DFT results

crystal	space group	system	method	remark	result
Fe4LaP12	Im-3	(001)-plane biaxial strain: +0.75%	DFT (PBEsol)	doubtful	N(E) within ~0.4 eV of EF 0.295 states/eV per atom
C14 Laves phase Be2Cr	-	(10-10)-plane biaxial strain: -0.8%	RPBE	doubtful	N(E) within ~0.4 eV of EF 0.375 states/eV per atom
Ti3AlC2	P63/mmc	+2% uniaxial strain along [11-20]	DFT (PBE)	-	N(E) within ~0.4 eV of EF 0.325 states/eV per atom; E_strain 4.928 meV/atom; longitudinal stress in uniaxial tension (+) or compression (−) 6.160 GPa
Hg2Ir2O7	Fd-3m	-	PW91	doubtful: the average over energy may be far from the value at the Fermi level itself, and can even change the other way	N(E) within ~0.4 eV of EF 0.581 states/eV per atom